DFT results

Ta$_2$CoAl$_3$ [R-3m], hafnium substituting for tantalum, 1 out of 8; r2SCAN meta-GGA; substitution energy -0.1 eV